First-principles data

crystal, symmetry, case, functional, remark, result
AlIn2PAs2, "P3m1, trigonal", "point defect V_{As}^0 (next to 1 Al and 3 In), 24-atom cell", DFT (PBE), "doubtful: the moment doesn't fit the electron count, so bands are partly filled on this k-mesh", net spin moment of the cell 0.553 μB; largest spin moment on one atom 0.035 μB
MnZn3 intermetallic, "P63/mmc, hexagonal", "(0001)-oriented surface, 4.3 Å film", vdW-DF, doubtful, density of states within about 0.2 eV of the Fermi level 0.644 states/eV per atom; spin polarisation near the Fermi level -52.09 %
YAuSn intermetallic, "P63mc, hexagonal", "point defect V_{Sn}^0, 36-atom cell, from the pure elements", DFT (PBEsol), -, formation energy 3.0 eV
Co2NiSi6, I4/mmm, "(100) surface, 3.8 Å film", r2SCAN+rVV10, doubtful: it includes the strain energy of another functional's geometry, surface energy 2.0 J/m²
cadmium zinc sulfide (CdZn4S5), "R3m, rhombohedral", "(11-20)-oriented surface, 7.7 Å film", DFT (r2SCAN), -, electron affinity 3.6 eV
LiAgO, P-42m, "neutral O vacancy (next to 2 Ag and 2 Li), 24-atom cell, from the pure elements", DFT (r2SCAN), doubtful: it includes the strain energy of another functional's geometry, formation energy 2.9 eV
Ca2SrAsBr3, "P4/mmm, tetragonal", -, DFT (PBEsol), -, mean electron effective mass 0.38 electron masses
Cd2MgZnS3Te, Pm, "neutral S vacancy (next to 1 Cd, 2 Mg and 1 Zn), 32-atom cell, from the pure elements", PBEsol+D3(BJ), doubtful: it includes the strain energy of another functional's geometry, formation energy 3.9 eV
Si2CGe, "P3m1, trigonal", "point defect B_{C} (site 3 of 4), 1 in 12", DFT (r2SCAN), -, density of states within about 0.4 eV of the Fermi level 0.111 states/eV per atom
L12 TiPt3, Pm-3m, -, DFT (r2SCAN), -, density of states within about 0.2 eV of the Fermi level 0.353 states/eV per atom; mean Fermi velocity 2.838 10⁵ m/s
HfSiO4(010) surface, "Cmmm, orthorhombic", 13.0 Å film, SCAN, doubtful: it includes the strain energy of another functional's geometry, surface energy 1.4 J/m²
Sn2S3Se, "Cm, monoclinic", "two-dimensional (2D) nanosheet, 1 layer", HSE06@PBE, -, computed band gap 1.9 eV
Hf5GaSn3, P63/mcm, "Sc substituting for Hf (8-fold site), 1 in 20", DFT (PBE), -, density of states within about 0.4 eV of the Fermi level 0.573 states/eV per atom
GaAl2Se2S, "Cm, monoclinic", -, PET-OMat-S+D3(BJ) (machine-learned potential), -, formation energy -0.7 eV per atom
RbSnCl3, P21/m, -, DFT (PBEsol), -, highest zone-centre vibration of the computed cell 273.0 cm⁻¹
Si3N4, -, "(0001) slab, about 7 Å thick, with Sb for the outermost N", DFT (r2SCAN), -, ionization potential 5.4 eV
Sc2Ni2In intermetallic, "P4/mbm, tetragonal", "(100)-oriented surface, 10.6 Å film", DFT (PBEsol), -, mean distance to the nearest neighbour 2.574 Å; distance between the film's outermost nuclei 9.196 Å; shortest distance between two atoms 2.488 Å
diamond-cubic Ge(110) surface, "Fd-3m, cubic", "6.0 Å film, hydrogen-capped", RPBE, -, electron affinity 3.6 eV
HgCdSTe(11-20) surface, "R3m, rhombohedral", 8.7 Å film, SevenNet-0 (machine-learned potential), -, surface energy 0.1 J/m²
TaWMoN3, P3m1, "neutral N vacancy (next to 3 Ta and 3 W), 24-atom cell, from the pure elements", DFT (PBEsol), -, formation energy 2.3 eV
niobium oxide (Nb2O5), "Pmmn, orthorhombic", "(010)-oriented surface, 6.4 Å film", DFT (PBE), -, surface energy 0.6 J/m²
InGaAsSb, Pmm2, "neutral Sb-on-In antisite, 32-atom cell, from the pure elements", DFT (PBEsol), -, formation energy 1.3 eV
silver oxide (AgO), "P42/mmc, tetragonal", "point defect N_{O}, 25% N", DFT (PBE), -, density of states within about 0.4 eV of the Fermi level 0.421 states/eV per atom
Si3CGe2, P3m1, "(11-20) surface, 5.4 Å film", DFT (LDA), doubtful: it includes the strain energy of another functional's geometry, surface energy 0.9 J/m²